An O atom (bonded to 3 In and 1 Zn; 3.58 Å from the defect) at an O vacancy (charge +2; the missing O was bonded to 3 In; nearest metals In at 2.1 Å, In at 2.6 Å, In at 3.4 Å, In at 3.5 Å and In at 3.5 Å) in amorphous In-Zn oxide (In:Zn = 2:1) was studied in DFT-r2SCAN (remark: such values missed their lab check; a learned potential made the glass), where its electric quadrupole coupling constant C_Q of the O-17 nucleus equals 4.86 MHz and its ηQ equals 0.50.

An O atom (bonded to 1 In, 1 Ga and 2 Zn; 3.18 Å from the defect) at interstitial H (charge -1; as H on metal; nearest metals Zn at 1.7 Å, Zn at 1.7 Å, Zn at 1.8 Å, In at 2.9 Å and Zn at 3.3 Å) in amorphous phase of In-Ga-Zn-O with 5:1:6 cation stoichiometry was studied in DFT-r2SCAN (remark: such values missed their lab check; a learned potential made the glass; usually not the lowest form at this charge; includes a lasting rearrangement of the glass), where its electric quadrupole coupling constant C_Q of the O-17 nucleus equals -1.94 MHz and its ηQ equals 0.51.

An O atom (bonded to 3 In and 1 Zn; 3.05 Å from the defect) at an O vacancy holding one H (charge -1; as H on metal; the missing O was bonded to 2 In and 1 Zn; nearest metals In at 1.8 Å, In at 1.8 Å, Zn at 2.0 Å, Ga at 3.0 Å and Ga at 3.4 Å) in amorphous phase of InGaZnO4 (3 K/ps quench) was studied in HSE06 on r2SCAN geometries (remark: such values missed their lab check; a learned potential made the glass; metals trap two of the electrons, and in HSE06 such forms are almost never as stable as charge +1), where its electric quadrupole coupling constant C_Q of the O-17 nucleus equals -2.15 MHz.

Within HSE06 on r2SCAN geometries, an O atom (bonded to 2 Ga and 1 Zn; 2.87 Å from the defect) at interstitial H (charge -1; as a hydroxyl; nearest metals Zn at 2.5 Å, Zn at 2.6 Å, Zn at 2.7 Å, Ga at 2.8 Å and Ga at 2.8 Å) in amorphous In-Ga-Zn oxide (In:Ga:Zn = 1:3:6) (remark: such values missed their lab check; a learned potential made the glass; metals trap two of the electrons, and in HSE06 such forms are almost never as stable as charge +1; the sign means little, as η is near 1) is found to have an electric quadrupole coupling constant C_Q of the O-17 nucleus of 5.51 MHz.

Within LAK on r2SCAN geometries, an O atom (bonded to 2 In and 1 Ga; 3.03 Å from the defect) at interstitial H (charge -1; as a hydroxyl; nearest metals In at 2.6 Å, In at 2.6 Å, In at 2.6 Å, In at 2.8 Å and In at 3.1 Å) in amorphous In-Ga mixed oxide with a molar In-to-Ga ratio of 3:1 (remark: such values missed their lab check; a learned potential made the glass; it may ionize in a larger cell; metals trap two of the electrons, and in HSE06 such forms are almost never as stable as charge +1; includes a lasting rearrangement of the glass) is found to have an electric quadrupole coupling constant C_Q of the O-17 nucleus of 3.17 MHz.

An O atom (bonded to 1 Ga and 2 Zn; 3.70 Å from the defect) at an O vacancy (charge +2; the missing O was bonded to 1 In, 1 Ga and 2 Zn; nearest metals Zn at 2.4 Å, Zn at 2.4 Å, Ga at 2.6 Å, Zn at 3.3 Å and Ga at 3.4 Å) in amorphous phase of In-Ga-Zn-O with 1:1:2 cation stoichiometry was studied in HSE06 on r2SCAN geometries (remark: such values missed their lab check; a learned potential made the glass; includes a lasting rearrangement of the glass), where its electric quadrupole coupling constant C_Q of the O-17 nucleus equals 4.89 MHz.

An O atom (bonded to 1 Ga and 3 Zn; to 1 Ga and 2 Zn without the defect; 3.07 Å from the defect) at an O vacancy (charge 0; the missing O was bonded to 1 In, 1 Ga and 1 Zn; nearest metals Ga at 1.4 Å, Zn at 1.5 Å, In at 2.8 Å, Ga at 3.3 Å and Zn at 3.5 Å) in amorphous phase of In-Ga-Zn-O with 1:1:4 cation stoichiometry was studied in HSE06 on r2SCAN geometries (remark: such values missed their lab check; a learned potential made the glass), where its electric quadrupole coupling constant C_Q of the O-17 nucleus equals 2.28 MHz.

An O atom (bonded to 3 In and 1 Zn; 3.28 Å from the defect) at an O vacancy (charge +2; the missing O was bonded to 2 In and 1 Zn; nearest metals In at 2.5 Å, In at 2.5 Å, Zn at 2.6 Å, Ga at 2.7 Å and Ga at 3.4 Å) in amorphous phase of In-Ga-Zn-O with 2:1:1 cation stoichiometry was studied in LAK on r2SCAN geometries (remark: such values missed their lab check; a learned potential made the glass), where its electric quadrupole coupling constant C_Q of the O-17 nucleus equals 2.07 MHz.